First-principles data

* Ca2BiGaO6 (P21/c), Cr on Bi's site: r2SCAN with HSE06 band edges zero phonon line (electron capture at charge +2) 1.59 eV, relaxation energy (electron capture at charge +2) 1.02 eV, mean phonon energy (electron capture at charge +2) 50 meV, lower bound on the Huang Rhys factor (electron capture at charge +2) 20.5, classical barrier to nonradiative capture (electron capture at charge +2) 0.08 eV